Computed values

LaRuSi (P4/nmm); DFT-PBEsol; resistivity of a square wire of width 8 nm at 300 K: 43.9 micro-ohm cm
rock salt ScSe (Fm-3m); DFT-PBEsol; resistivity of a square wire of width 8 nm at 300 K: 47.5 micro-ohm cm
BaGa (R-3m); DFT-PBEsol; resistivity of a square wire of width 8 nm at 300 K: 110.0 micro-ohm cm
Ti2Nb3B6 (Cmmm); DFT-PBEsol; resistivity of a square wire of width 8 nm at 300 K: 25.5 micro-ohm cm
HfZr3N4 (Pm-3m); DFT-PBEsol; resistivity of a square wire of width 8 nm at 300 K: 16.9 micro-ohm cm
ZnTi2VN2 (P6_3/mmc); DFT-PBEsol; resistivity of a square wire of width 8 nm at 300 K: 92.8 micro-ohm cm
Ta5SeS (I4mm); DFT-PBEsol; resistivity of a square wire of width 8 nm at 300 K: 40.8 micro-ohm cm
ZrNb3C4 (R-3m); DFT-PBEsol; resistivity of a square wire of width 8 nm at 300 K: 39.7 micro-ohm cm
La3AsS2 (Immm); DFT-PBEsol; resistivity of a square wire of width 8 nm at 300 K: 30.2 micro-ohm cm
Zr5TaC6 (C2/m); DFT-PBEsol; resistivity of a square wire of width 8 nm at 300 K: 39.5 micro-ohm cm
Hf5TaC6 (C2/m); DFT-PBEsol; resistivity of a square wire of width 8 nm at 300 K: 35.8 micro-ohm cm
B2 PdBe (Pm-3m); DFT-PBEsol; resistivity of a square wire of width 8 nm at 300 K: 24.2 micro-ohm cm
LiCu2Ga4 (P4/mmm); DFT-PBEsol; resistivity of a square wire of width 8 nm at 300 K: 18.2 micro-ohm cm
Sr2CuGa (R3m); DFT-PBEsol; resistivity of a square wire of width 8 nm at 300 K: 62.4 micro-ohm cm
Ba2NiSi3 (P-62m); DFT-PBEsol; resistivity of a square wire of width 8 nm at 300 K: 30.2 micro-ohm cm
LaCuSi (P6_3/mmc); DFT-PBEsol; resistivity of a square wire of width 8 nm at 300 K: 61.3 micro-ohm cm